At the HSE06 on r2SCAN geometries level, gallium phosphide (GaP) in F-43m (under uniaxial tension along [100], all other stress components relaxed) (remark: on a coarse k-mesh that may miss the band edges) shows a band gap at the r2SCAN maximum stress of 0.00 eV.

According to r2SCAN+rVV10, Rh adatom on freestanding pristine h-BN monolayer, biaxially stretched by 4% (adatom at its binding site) has a QTAIM charge of Rh of 0.14 e, a m_Hirshfeld(Rh) of 0.93 Bohr magnetons, a M_tot of 1 Bohr magnetons, a r_min(Rh–N) of 2.10 Å and a r_min(Rh–B) of 2.23 Å.

According to HSE06 + Boltzmann transport with a constant relaxation time, La2Ni3 in Cmce (r2SCAN structure, axes a < c < b) (remark: the same calculation in r2SCAN missed its lab check on Hall coefficients for a constant mean free path; the mean Hall coefficient's sign depends on the scattering that is assumed) has a normal Hall coefficient at 295 K (low field along a, negative for n-type conduction) of 2.85 ×10⁻¹⁰ m³/C, a 295 K ordinary Hall coeff. (low field, B along b, − for electrons, + for holes) of 6.64 ×10⁻¹⁰ m³/C, an ordinary Hall coefficient R0 in the low-field limit (T = 295 K, H ∥ c, negative for electrons) of 1.59 ×10⁻¹⁰ m³/C and a low-field ordinary Hall constant at 295 K, averaged over field directions (positive if hole-like) of 3.69 ×10⁻¹⁰ m³/C.

According to r2SCAN+rVV10, MoO2Cl2 adsorbed on a full inhibitor layer of diethyl sulfide (bound by Et2S → C2H5S* + C2H5*; 2.6 per nm²), less one molecule per cell, on bare Mo(110) surface (in-plane cell area 1.54 nm²) (remark: the reference layer relaxed to a lower form) has a nearest molecule-to-surface Mo-Mo distance of 2.61 Å, a shortest distance from the molecule's O to the surface's Mo of 2.02 Å, a height of the precursor's Mo relative to the undisturbed layer's topmost non-H atom of -1.7 Å and a net molecular charge in the adsorbed state (Bader partitioning) of -1.84 e.

According to PBE0-D3(BJ)//ωB97X-D3(BJ), gaseous CuCp2 (name: bis(cyclopentadienyl)copper) (remark: not checked against measurements; the double hybrid and the other functionals disagree) has an adiabatic electron affinity (anion optimises to a rearranged structure) of 2.08 eV.

According to DFT-LDA, Sr-substituted polar orthorhombic HfO₂ with Sr on 3.12% of cation sites and 1.56% of the O sites vacant to compensate it (film orientation (111), biaxial strain +2%, one Hf₃₁SrO₆₃ SQS, switching path: uniform, via tetragonal) (remark: the same calculation in r2SCAN+rVV10 missed its lab check; the tetragonal structure is no minimum here, so the path may pass by others; real films switch at far lower fields) has an intrinsic coercive field from the maximum slope of the switching path, forward of 11.5 MV/cm and a homogeneous-switching coercive field from the path's steepest slope, backward of 9.4 MV/cm.

At the r2SCAN+rVV10 level, SiMe2(NMe2)2 adsorbed on W(110), with half a layer of O in threefold hollows (2×1) (0.88 intact molecules per nm²) (remark: not checked against measurements) shows an adsorption energy (negative if bound) of -1.02 eV.

At the LAK on r2SCAN geometries level, an O atom (bonded to 2 Ga and 2 Zn; 2.66 Å from the defect) at an O vacancy holding one H (charge +1; as H on metal; the missing O was bonded to 1 In and 2 Ga; nearest metals Ga at 2.0 Å, In at 2.0 Å, Ga at 2.4 Å, Ga at 3.5 Å and Zn at 3.5 Å) in non-crystalline In–Ga–Zn oxide with [In]:[Ga]:[Zn] = 2:3:1 (remark: such values missed their lab check; a learned potential made the glass) shows a ¹⁷O QCC (C_Q) of -2.05 MHz.

According to HSE06 on r2SCAN geometries, an O atom (bonded to 3 In and 1 Ga; 2.99 Å from the defect) at an O vacancy (charge 0; the missing O was bonded to 3 In; nearest metals In at 1.8 Å, In at 1.8 Å, In at 2.1 Å, Ga at 3.6 Å and Zn at 3.7 Å) in non-crystalline In–Ga–Zn oxide with [In]:[Ga]:[Zn] = 3:1:2 (remark: such values missed their lab check; a learned potential made the glass) has a ¹⁷O QCC (C_Q) of 1.59 MHz.

According to LAK on r2SCAN geometries, an O atom (bonded to 2 In and 1 Ga; 3.27 Å from the defect) at an O vacancy holding two H (charge 0; as two H on metals; the missing O was bonded to 4 In; nearest metals In at 2.1 Å, In at 2.2 Å, In at 2.6 Å, In at 2.6 Å and In at 3.3 Å) in non-crystalline In–Ga–Zn oxide with [In]:[Ga]:[Zn] = 4:2:3 (remark: such values missed their lab check; a learned potential made the glass) has a ¹⁷O QCC (C_Q) of 3.70 MHz.

At the hybrid DFT (HSE06) level, the vacancy–Sn complex (V_O–Sn_Si) in α-quartz SiO₂ in P3₂21 (μ_tot(q = +1) = 1 μB, μ_tot(q = 0) = 0 μB) (remark: one charge is never the lowest (negative U); one vibration describes it poorly; such values missed their lab check) shows a Huang–Rhys factor for lattice relaxation after the charge-state change 0 → +1, evaluated in charge state +1 of 33, an effective harmonic phonon energy of the q = +1 potential energy curve in the +1/0 configuration coordinate diagram of 54 meV, a Huang–Rhys factor for lattice relaxation after the charge-state change +1 → 0, evaluated in charge state 0 of 56, an effective harmonic phonon energy of the q = 0 potential energy curve in the +1/0 configuration coordinate diagram of 40 meV and a PL FWHM (0 K, electron capture, initial charge +1) of 0.48 eV.

According to harmonic transition-state theory on rev-vdW-DF2, the reaction Ru(acac)2(CO)2* → Ru(acac)2(CO)* + CO* on Ru(0001) precovered with 5.0 H per nm² (1.59 nm² cell, acac: acetylacetonate) (remark: this method missed its lab check on clean surfaces' barriers; the search may have missed a lower arrangement of the layer; may be too fast, as any rise to the separated fragments isn't counted) has a base-10 logarithm of the forward reaction rate constant in s⁻¹ at 200 °C of 11.6, a base-10 logarithm of the forward reaction rate constant in s⁻¹ at 300 °C of 11.8 and a base-10 logarithm of the forward reaction rate constant in s⁻¹ at 400 °C of 11.9.

At the ωB97M-V without VV10//ωB97X-D3(BJ) level, gaseous MnCp (name: (cyclopentadienyl)manganese) (remark: not checked against measurements) shows an isotropic static electronic polarizability of 14.3 Å³.

At the ωB97M-V//ωB97X-D3(BJ) level, the gas-phase ion-pair formation e⁻ + InMe2(NEtMe) → InMe2⁻ + NEtMe⁺ (rearranged) + e⁻ (remark: not checked against measurements) shows a thermochemical threshold Eth(0 K) of 6.63 eV.

At the HSE06 on r2SCAN+rVV10 geometries level, a bilayer of WSSe (S-W-Se from the bottom) in AbA CbC stacking (stacking order: bottom → top, anions: uppercase) (remark: not checked against measurements) shows a theoretical band gap of 1.45 eV.

At the PBE0-D3(BJ)/SMD//B3LYP-D4 level, aqueous Ge-H bond hydrolysis in GeH(GeH₃)₂-H (a Ge model cluster) (model with 6 extra explicit waters, reacting directly in pure water without forming an adduct) (remark: this method missed its lab check) shows a G(reactant complex) − G(separated reactants) at 25 °C of 17.2 kJ/mol, an activation free energy ΔG‡ for Ge–H scission with Ge–O bond formation and H transfer at 25 °C (referenced to infinitely separated reactants) of 185.4 kJ/mol and a G(product complex) − G(separated reactants) at 25 °C of 24.4 kJ/mol.

According to DFT-LDA, tetragonal (P42/nmc) HfO2 with Gd on 6.25% of the cation sites and compensating vacancies on 1.56% of the O sites (clamped to the polar phase's (111) plane at 0% biaxial strain, in its own lowest orientation, one quasi-random Hf30Gd2O63 cell) (remark: the same calculation in r2SCAN+rVV10 missed its lab check; the tetragonal cell is distorted, and is tetragonal only on average) has a mean strain-clamped static permittivity, electronic plus ionic of 31.3, an out-of-plane static dielectric constant (constant strain, fourfold axis ~55° from the surface normal) of 29.2, a lowest principal clamped static permittivity ε^S of 21.9, an intermediate principal static dielectric constant at constant strain of 32.4 and an ε_max^S (static, largest principal value) of 39.7.

According to RPBE at r2SCAN's lattice, interstitial N in monoclinic HfO2 in P21/c (charge +2, C1 symmetry) has a mean N–O distance (defect N to 2 O neighbours) of 1.382 Å.

According to optB88-vdW//rev-vdW-DF2, the reaction Rh(C2H4)2(acac)* → Rh(C2H4)(acac)* + C2H4* on Rh(111) (acac: acetylacetonate) (remark: the same calculation in rev-vdW-DF2 missed its lab check; it probably has a faster way to split; DFT didn't follow the whole path) has a barrier height from the adsorbed reactant to the transition state of 0.43 eV and an ETS relative to the gas-phase reactant of -2.06 eV.

According to HSE06-D3(BJ)//r2SCAN+rVV10, the reaction Hf* + 4 F* + SiBr4(g) → HfF3Br(g) + SiFBr3(g) at the added Hf atom (originally bonded to 6 F) on HfF4(100) with one added HfF4 unit (1.52 nm² cell) (remark: r2SCAN+rVV10 missed its lab check on which materials etch) has an energy of the overall reaction per atom removed of 1.39 eV.

At the B2GP-PLYP-D3(BJ)//ωB97X-D3(BJ) level, the unimolecular decomposition of CH₂I₂(g) to CHI₂(g) and H(g) (remark: not checked against measurements) shows a ΔE_diss(0 K) of 4.02 eV.

According to r2SCAN on HSE06 geometries, Zn on Ga's site next to Zn on Ga's site in InGaZnO4 in P2/m (Ga and Zn ordered in rows, charge +1, spin 3/2, about Cs symmetry, nucleus: Zn with 5 O at 1.96 to 2.07 Å, part of the defect, 2.0 Å from the atom with the most spin) has a ⁶⁷Zn quadrupolar coupling constant CQ of -7.18 MHz and a site spin magnetisation (Voronoi-cell integration) of 0.042 electrons.

According to r2SCAN + harmonic transition-state theory, oxygen vacancy near the a-Al₂O₃/a-In₃GaZn₂O₈ interface (2.2 Å into the amorphous Al2O3 from interface 1, total charge +1, reaction: H in the O vacancy → the vacancy + H on a nearby anion) (remark: one path at one site in one model; an end point may not be fully relaxed; more than one step, with one saddle converged; the path dips below its start; the reactants have a lower arrangement; only H's modes are counted; no tunnelling; not checked against measurements) has a kf,H/kf,D at 125 °C of 1.9 and a kf,H/kf,D at 400 °C of 1.6.

At the PBE0-D3(BJ)/SMD//B3LYP-D4 level, the aqueous cleavage of the Si-O bond of Si(OSi(OH)3)2F-OSi(OH)3 (a cluster model of SiO2) by HF with H3O⁺ (1 M pre-complexed etchant, +3 explicit H2O, associative route) (remark: this method missed its lab check; the change with temperature is unreliable) shows a common logarithm of the transition-state theory (TST) rate per bond per second with 1 molar pre-associated etchant at 80 °C of 0.9.

At the RPBE on rescaled r2SCAN geometries level, the bound N–vacancy pair, with the vacancy on the Au site, in Au-Al compound AuAl₂ in Fm-3m (N coordinated by 4 Al) (remark: not checked against measurements) shows a ZPE-uncorrected E_bind(N_i–vacancy) with attraction taken as positive of 2.03 eV and a trapping energy of interstitial nitrogen at the vacancy (positive if trapping is favourable, including r2SCAN zero-point energy) of 2.04 eV.

According to scalar-relativistic Hartree-Fock, the N–Ag pair (neutral atoms, isolated) (zero of energy at infinitely separated atoms, lowest electronic state obtained) (remark: not checked against measurements) has an E_int at R = 0.15 Å of 10785.4 eV, an E_int at R = 0.2 Å of 6315.0 eV, an E_int at R = 0.25 Å of 3942.8 eV, an E_int at R = 0.3 Å of 2574.7 eV, an E_int at R = 0.35 Å of 1758.3 eV and an E_int at R = 0.4 Å of 1251.5 eV.

According to HSE06-D3(BJ)//r2SCAN+rVV10, the reaction N-AlMe2* + N → N-AlMe(CH2)* + NH (hydrogen abstraction by a radical; following N-H* + AlMe3 → N-AlMe2* + CH4; the grafted Al is bonded to one N and one NH2 of the surface) on AlN(10-10) with NH₂ and H coadsorbed on all surface Al and N sites, respectively (one per site) (A_cell = 0.93 nm²) (remark: not checked against measurements) has an energy of reaction ΔEr (reactants and products both separated) of 0.65 eV, an energy of the adsorbed products relative to the separated reactants, prior to desorption of 0.53 eV and a volatile by-product desorption energy of 0.13 eV.

At the PBE0-D3(BJ)//ωB97X-D3(BJ) level, the unimolecular decomposition of WClBr₄(g) to WBr₄(g) and Cl(g) (remark: not checked against measurements) shows a ΔE_diss(0 K) of 2.70 eV.

According to DFT (r2SCAN), an In atom (neighbours O at 2.03, 2.06, 2.10 and 2.14 Å; nearest metal Ga at 3.41 Å; 4.33 Å from the defect) at an O vacancy (charge +1; the missing O was bonded to 4 In; nearest metals In at 1.8 Å, In at 2.1 Å, In at 2.2 Å, In at 2.6 Å and In at 3.6 Å) in non-crystalline In–Ga–Zn oxide with [In]:[Ga]:[Zn] = 4:1:1 (remark: a learned potential made the glass; this form is never the stable one in HSE06) has a s-projected atomic spin population (PAW sphere) of 0.002 electrons, a np↑ − np↓ within the atomic PAW sphere of 0.001 electrons and a net spin of d character in the atom's projector augmented-wave sphere of 0.000 electrons.

According to ωB97M-V//PBE0-D3(BJ), the gas-phase reaction SiMe3(NEt2) → SiMe3(NHEt) + C2H4 (remark: not checked against measurements) has a 298 K reaction enthalpy of 73.1 kJ/mol, a reaction free energy at 298 K and 1 bar of 22 kJ/mol, a reaction free energy at 500 K and 1 bar of -14 kJ/mol and a reaction free energy at 700 K and 1 bar of -50 kJ/mol.

At the r2SCAN+rVV10 level, a 4-atom W cluster on TiN(111), with a full layer of O in the places of the next N, and H on one O in three (most stable three-dimensional or standing geometry) (remark: an idealized termination) shows a d_min(W-W) in the cluster of 2.35 Å, a shortest bond length to surface O of 2.03 Å, a cluster net charge from Bader analysis of 0.86 e, a Hirshfeld net spin population N↑ − N↓ of the cluster of 2.4 Bohr magnetons and a cluster adhesion energy referenced to the unrelaxed gas-phase cluster in its supported shape (positive means bound) of 4.34 eV.

According to ωB97M-V//PBE0-D3(BJ), the gas-phase reaction SiCl3(NEt2) → SiHCl3 + EtN=CHMe (remark: not checked against measurements) has a 298 K reaction enthalpy of 151.6 kJ/mol, a reaction free energy at 298 K and 1 bar of 98 kJ/mol, a reaction free energy at 500 K and 1 bar of 60 kJ/mol and a reaction free energy at 700 K and 1 bar of 21 kJ/mol.